Calculated properties

Task: estimate the r²SCAN on HSE06 geometries result for the (Si_Ge + v_O) complex in tetragonal germanium dioxide (net charge +1, spin state S = 1/2, defect symmetry ~C2v) (remark: this charge is never the stable one).
Answer: net unpaired spin on all germanium atoms combined 0.52 electrons, net unpaired spin on all oxygen atoms combined 0.46 electrons and net unpaired spin on all silicon atoms combined 0.03 electrons